Q: What does r²SCAN give for the (10-10) surface of theta-TaN in P-6m2?
A: The surface energy is 3.08 J/m².

Q: What does r²SCAN give for VCoSi in P-62m?
A: The largest local moment is 0.82 μ_B, the saturation magnetisation μ_0M_s is 0.45 T, the abs(P(E_F)) is 24 % and the ferromagnetic stabilization energy relative to the lowest competing magnetic order is 5 meV per magnetic atom.

Q: What does r²SCAN give for ZnGa2GeN4 in I-42m (temperature: 300, grain: 20)?
A: The maximum directional lattice thermal conductivity at 300 K from the Boltzmann transport equation with r2SCAN is 91.72 W/(m K), the r2SCAN-BTE orientationally averaged lattice thermal conductivity at 300 K in the isotopically pure limit is 97.88 W/(m K), the four-phonon scattering rate of heat-carrying phonons normalized to their total rate at 300 K (Boltzmann equation, r2SCAN functional) is 3.5 %, the phonon mean-free-path at a normalised accumulated thermal conductivity of 0.5 at 300 K (Peierls–Boltzmann equation, r²SCAN) is 354.4 nm, the a-axis lattice thermal conductivity at 300 K (r2SCAN, phonon BTE) is 86.79 W/(m K) and the κ_lat,b (300 K, BTE, r2SCAN) is 86.79 W/(m K).

Task: estimate the BSE on r2SCAN result for CaAl3NOF12 in R3m.
Answer: oxygen K-edge XANES linear dichroic signal 15.01 Mb and energy of the first O K-edge peak below the conduction band minimum (BSE) 8.4 eV